{"formula": "α-cristobalite SiO2(101) with 4.9 single silanols per nm²", "case": "C atom (in C2H5S; bonded to 3 H and C) of the adsorbed product of the step OH* + EtSH → SEt* + H2O, coverage 0.61 per nm²", "xc": "r²SCAN+rVV10", "remark": "the product may have lower forms", "bond length C-H [Å]": 1.09, "bond length C-C [Å]": 1.52, "height above the adsorbate-free surface's top heavy atom [Å]": 1.1}